At the r2SCAN level, WPt$_5$ (space group #189) shows a calculated band gap of 0.00 eV. According to HSE06, Hf3Zr2TaN6 (space group P3m1) has a calculated band gap of 0.00 eV. At the r2SCAN level, potassium hexafluoroiodate (space group #166) shows a calculated band gap of 4.16 eV. At the HSE06 level, ZnSnBr$_6$ (space group #148) shows a calculated band gap of 1.82 eV. According to DSH, Na$_2$SeS (space group #186) ((10$\bar{1}$0) in-plane biaxial strain of -1.6%) has a calculated band gap of 2.54 eV. At the HSEsol level, Mg$_2$ZnAl (space group #38) shows a calculated band gap of 0.00 eV. According to r2SCAN, Be$_2$SnPbAs$_4$ (space group #82) has a calculated band gap of 0.20 eV. According to HSE06, Fe$_6$AlGe$_2$ (space group #189) (remark: doubtful: it relaxed to a cell whose proportions differ from the given one's by over 8%) has a calculated band gap of 0.00 eV. At the MGGAC level, MgLa$_2$Cu$_3$Al$_4$ (space group #115) shows a calculated band gap of 0.00 eV. At the HSE06+D3 level, C$_{12}$H$_{12}$Se$_4$ (space group #12) (4.5 GPa) shows a calculated band gap of 1.98 eV. At the PBEsol level, BeSnPBi (space group Cc) shows a calculated band gap of 0.00 eV. According to vdW-DF3-opt2, CaZn (space group #63) has a calculated band gap of 0.00 eV. According to LAK, W2AuAl (space group I4/mmm) has a calculated band gap of 0.00 eV. At the HSEsol level, Ru2AgNiAl4 (space group P4mm) shows a calculated band gap of 0.00 eV. According to HSE06+D3, C$_6$H$_{10}$Cl$_4$N$_4$Pt (space group #2) (1 GPa) has a calculated band gap of 3.86 eV. According to r2SCAN, Co4NiPt4Cu (space group Cm) has a calculated band gap of 0.00 eV.